| crystal | space group | case | functional | calculated band-gap energy [eV] | expt. |
|---|---|---|---|---|---|
| InGa$_5$As$_6$(10$\bar{1}$0) | P31m | d$_{slab}$ = 6.1 Å | HSE06@PBE | 1.51 | - |
| Re$_3$Co(10$\bar{1}$0) | P6$_3$/mmc | d$_{slab}$ = 9.2 Å | PBE | 0.00 | - |
| α-cristobalite silicon(IV) oxide | - | - | HSE06@PBE | 7.43 | SiO2 (amorphous, fused silica): band gap 9.0 eV (298 K) |
| diamond cubic Si | Fd-3m | (111) surface, 9.4 Å film, hydrogen-capped | SCAN | 1.37 | bulk Si (adamantine, Fd-3m): band gap 1.12 eV (300 K) |